DFT results

formula, case, theory, remark, result
a-InGaO (In:Ga = 1:5), "Ga atom (bonded to 4 O; 3.46 Å from the defect) at interstitial H (charge -1; as H on metal; nearest metals Ga at 1.5 Å, In at 2.3 Å, Ga at 2.3 Å, Ga at 3.5 Å and Ga at 3.5 Å)", HSE06 on r2SCAN geometries, such values missed their lab check; a learned potential made the glass; usually not the lowest form at this charge; includes a lasting rearrangement of the glass, ⁷¹Ga quadrupolar coupling constant C_Q 18.5 MHz
amorphous indium gallium zinc oxide with an atomic ratio of In:Ga:Zn = 1:4:1, "Ga atom (bonded to 4 O and 1 H; to 4 O without the defect; 1.76 Å from the defect) at interstitial H (charge -1; as H on metal; nearest metals Ga at 1.7 Å, Ga at 1.8 Å, Ga at 2.6 Å, Zn at 2.7 Å and In at 3.1 Å)", r2SCAN, "such values missed their lab check; a learned potential made the glass; usually not the lowest form at this charge; the sign means little, as η is near 1", ⁷¹Ga quadrupolar coupling constant C_Q -11.5 MHz; EFG tensor asymmetry 0.95